When InSCl (P21/m) is calculated with rVV10 (remark: doubtful: it relaxed to a cell whose proportions differ from the given one's by over 8%), the minimum optical phonon frequency ω_min at the Γ point (imaginary modes negative) is 45.67 1/cm.
When Y2PtN2 (No. 139) is calculated with PBEsol, the elastic modulus C33 is 408.8 GPa, the elastic modulus C44 is 67.15 GPa, the ab-plane ρ × λ is 51.51 10⁻¹⁶ Ω m², the Hill-averaged Poisson ratio is 0.264, the longitudinal sound velocity vl (polycrystalline) is 5.671 km s⁻¹ and the aggregate shear-wave velocity VS is 3.212 km s⁻¹.
When ordered Mg0.5Cd0.5Sc4Zr (No. 139) is calculated with HISS, the mean density of states in a window of roughly ±0.4 eV centred on EF is 0.963 states/eV per atom and the energy relative to the composition-weighted average of MgSc4Zr and CdSc4Zr in their P4/mmm forms is -6.206 meV per atom.
When Cs4CuBr3 (No. 65) is calculated with PBEsol, the Debye temperature from elastic constants is 108.4 K.
We ran r2SCAN on V4Au2CN (No. 164) and found that its a is 2.933 angstrom, its c is 13.18 angstrom, its density is 10.55 g/cm³ and its avg. NN distance rNN is 2.196 angstrom.
When Pt2Cu2AsPS4 (No. 8) (at p = 4 GPa) is calculated with r2SCAN+SOC, the mean density of states in a window of roughly ±0.2 eV centred on EF is 0.036 states/eV per atom.
When ordered Zr0.5Hf0.5SeTe (No. 10) is calculated with rVV10 (remark: without LO-TO splitting), the top zone-centre optical mode is 214 1/cm.
We ran PBEsol on MgP2O6 (C2/m) and found that its enthalpy of formation is -2.25 eV/atom.
We ran optB88-vdW on Sc6Bi2SbS3 (No. 12) and found that its mean density of states in a window of roughly ±0.4 eV centred on EF is 0.522 states/eV per atom.
When ordered Cs0.5Rb0.5NaS (No. 99) is calculated with SOGGA11, the elastic modulus C33 is 9.24 GPa, the elastic modulus C44 is 2.80 GPa, the Hill-averaged Poisson ratio is 0.285, the longitudinal sound velocity vl (polycrystalline) is 2.526 km s⁻¹, the aggregate shear-wave velocity VS is 1.385 km s⁻¹ and the Debye temperature from elastic constants is 139.8 K.
When NbAl5 (No. 38) is calculated with PBEsol, the mean density of states in a window of roughly ±0.2 eV centred on EF is 0.389 states/eV per atom, the GH is 36.39 GPa, the Hill-averaged Young's modulus is 98.14 GPa, the directionally averaged bare plasma frequency is 5.118 eV, the ⟨ρλ⟩ (orientational average) is 13.81 10⁻¹⁶ Ω m² and the Hill-averaged Poisson ratio is 0.349.
We ran PET-OMat-S (machine-learned potential) on TaWMoAs3 (No. 146) and found that its elastic modulus C44 is 159.6 GPa, its Hill-averaged Poisson ratio is 0.255, its longitudinal sound velocity vl (polycrystalline) is 5.394 km s⁻¹, its aggregate shear-wave velocity VS is 3.092 km s⁻¹ and its Debye temperature from elastic constants is 399.2 K.
We ran r2SCAN on MgCd2HgS4 (I-42m) (remark: doubtful: two programs disagree under PBEsol) and found that its lattice thermal conductivity at room temperature, averaged over x, y and z is 2.557 W m-1 K-1, its phonon thermal conductivity along the c-axis at room temperature is 2.192 W m-1 K-1 and its isotopically pure lattice thermal conductivity κ_pure at room temperature, averaged over x, y and z is 2.587 W m-1 K-1.
When Heusler FeCo2Sn (Fm-3m) is calculated with PET-OMat-S (machine-learned potential) (remark: without LO-TO splitting), the top zone-centre optical mode is 222 1/cm.
We ran LDA (VWN) on Fe3Al2Si (P-3m1) and found that its mean density of states in a window of roughly ±0.2 eV centred on EF is 1.003 states/eV per atom and its maximum local spin moment is 0.000 μ_B.
When TaAu5 (No. 123) is calculated with HSE06, the bulk elastic modulus is 164 GPa.
We ran r2SCAN on Li2TlAsO4 (No. 121) and found that its density is 5.561 g/cm³, its avg. NN distance rNN is 1.928 angstrom, its a is 5.358 angstrom and its c is 7.430 angstrom.
We ran PET-MAD-S 1.6+D3(BJ) (machine-learned potential) on Ag3TiF7 (No. 160) and found that its atomic volume is 12.9 Å^3/atom.
We ran optB88-vdW on Nb4W5 (No. 164) (remark: doubtful) and found that its mean density of states in a window of roughly ±0.2 eV centred on EF is 0.534 states/eV per atom.
We ran r2SCAN on In7P5Sb2 (No. 160) and found that its minimum optical phonon frequency ω_min at the Γ point (imaginary modes negative) is 23.89 1/cm.
We ran TPSS on RuRh2Al3 (No. 123) and found that its atomic volume is 13.3 Å^3/atom.
We ran GAM on CrSn4 (No. 229) (keeping the CrAl4 lattice) and found that its minimum optical phonon frequency ω_min at the Γ point (imaginary modes negative) is -97.39 1/cm.
We ran PET-MAD-S 1.6 (machine-learned potential) on Cu2SnTe3 (No. 44) and found that its atomic volume is 28.7 Å^3/atom.
When Hf8In (No. 139) is calculated with PBEsol, the Debye temperature from elastic constants is 241.4 K.